{"compound": "Mo3Cr3Ga2", "space_group": "R32", "method": "DFT (r2SCAN)", "d ln μ/d ln V of the magnetic moment μ": 5.58, "incompressibility K [GPa]": 163}
{"compound": "La2CoAuN", "space_group": "P4/mmm", "method": "DFT (r2SCAN)", "d ln μ/d ln V of the magnetic moment μ": 1.16, "incompressibility K [GPa]": 100}
{"compound": "Pd2SnS3", "space_group": "P-3m1", "method": "DFT (r2SCAN)", "d ln μ/d ln V of the magnetic moment μ": 4.00, "incompressibility K [GPa]": 52.5}
{"compound": "Ti3FeAl3Ge2", "space_group": "P-62m", "method": "DFT (r2SCAN)", "d ln μ/d ln V of the magnetic moment μ": 6.32, "incompressibility K [GPa]": 124}
{"compound": "HfFePd6", "space_group": "P4/mmm", "method": "DFT (r2SCAN)", "d ln μ/d ln V of the magnetic moment μ": -0.01, "incompressibility K [GPa]": 189}
{"compound": "Yb2Cr2C3", "space_group": "C2/m", "method": "DFT (r2SCAN)", "d ln μ/d ln V of the magnetic moment μ": 4.62, "incompressibility K [GPa]": 124}
{"compound": "Mo8Fe", "space_group": "I4/mmm", "method": "DFT (r2SCAN)", "d ln μ/d ln V of the magnetic moment μ": 1.95, "incompressibility K [GPa]": 253}
{"compound": "Mn2Ni3Pt2", "space_group": "C2/m", "method": "DFT (r2SCAN)", "d ln μ/d ln V of the magnetic moment μ": 1.02, "incompressibility K [GPa]": 178}
{"compound": "SrMg2RhGa", "space_group": "P4/mmm", "method": "DFT (r2SCAN)", "d ln μ/d ln V of the magnetic moment μ": -0.74, "incompressibility K [GPa]": 55.8}
{"compound": "Y2MnRu3", "space_group": "R-3m", "method": "DFT (r2SCAN)", "d ln μ/d ln V of the magnetic moment μ": 2.55, "incompressibility K [GPa]": 133}
{"compound": "Nb3VSe6", "space_group": "P6322", "method": "DFT (r2SCAN)", "d ln μ/d ln V of the magnetic moment μ": 1.22, "incompressibility K [GPa]": 79.8}
{"compound": "CoPt5", "space_group": "Cmmm", "method": "DFT (r2SCAN)", "d ln μ/d ln V of the magnetic moment μ": 0.73, "incompressibility K [GPa]": 250}